First-principles data

[DFT (PBEsol)] Li2TaNbO6 (#146), neutral vacancy on the oxygen sublattice (site 1 of 2), 40-atom supercell: average outward displacement of the defect's nearest neighbors = 0.054 angstrom, largest displacement of a host atom = 0.128 angstrom